Computed values

Within HSE06, GeInN2Ta4 (P-6m2, hexagonal) is found to have a density of states within about 0.2 eV of the Fermi energy of 0.338 states/eV per atom.

Within r2SCAN, AlCsF6Sn (P1, triclinic) (remark: doubtful; without LO-TO splitting) is found to have a maximum zone-center phonon frequency (no LO-TO splitting) of 643 cm⁻¹.

Within PET-OMat-S (machine-learned potential), Sn4SSeTe2 (R-3m) (remark: without LO-TO splitting) is found to have a maximum zone-center phonon frequency (no LO-TO splitting) of 184 cm⁻¹.

Within HSE06, In3NaP2Te2 (P-4m2, tetragonal) (ε_biax = -2% in the (001) plane) is found to have a lattice constant a of 4.224 Å, a lattice parameter c of 13.76 Å, a ρ of 4.631 g/cm3, a mean distance to the closest neighbouring atom of 2.674 Å, a distance from tellurium to the closest atom in its first coordination shell of 2.761 Å and a longest Te bond length in the first coordination shell of 3.041 Å.

Ag2RhCu (P4mm) was studied in r2SCAN, where its volume per atom equals 14.9 Å³/atom.

Within LDA, MoV4 (R-3m, rhombohedral) (at a pressure of 12 GPa) is found to have a volume per atom of 12.4 Å³/atom.

Within evGW0@r²SCAN, ordered Hg0.4Zn0.6S (R3m, rhombohedral) is found to have a calculated direct band gap of 1.579 eV.

Fe2MnNi (P4/mmm, tetragonal) (at a pressure of 2.5 GPa) was studied in AM05 (remark: doubtful: it relaxed to a cell whose proportions differ from the given one's by over 8%), where its net magnetization equals 0.66 μ_B/atom.